Computed values

Q: What does DFT-r2SCAN give for an O atom (bonded to 1 In, 1 Ga and 2 Zn; 3.34 Å from the defect) at an O vacancy holding one H (charge -1; as H on metal; the missing O was bonded to 1 Ga and 2 Zn; nearest metals Ga at 1.8 Å, Zn at 2.3 Å, Zn at 2.7 Å, In at 3.1 Å and Ga at 3.8 Å) in low-density a-InGaZnO₄ model with ρ = 4.75 g·cm⁻³ (remark: such values missed their lab check; a learned potential made the glass; metals trap two of the electrons, and in HSE06 such forms are almost never as stable as charge +1)?
A: The quadrupole coupling C_Q of ¹⁷O is 2.93 MHz and the field-gradient asymmetry η is 0.18.